Calculated properties

crystal	space group	functional	calculated band gap Eg [eV]
triclinic C10H10Br4I2N2O2U	P-1, #2	r2SCAN+rVV10	2.21
monoclinic Ba2BiV3O11	P2_1/c, #14	HSE06	4.50
LiTi2Cl6	C2/m	HSE06	1.21
cubic HfIrPtZn	F-43m, #216	r2SCAN	0.00
monoclinic IrSb3S6	P2_1/m, #11	HSE06	1.27
tetragonal CaPdIn3	I4mm, #107	r2SCAN	0.00
monoclinic TlAuCl4	C2/c, #15	HSE06	2.46
rhombohedral SrCa2PuO6	R3, #146	HSE06	2.76